Calculated properties

When the Fe_Ga defect in zinc-blende gallium(III) antimonide (space group F4̄3m) (charge state -1, 4 unpaired electrons) is calculated with r²SCAN, the Fe off-site displacement Δr is 0.01 Å.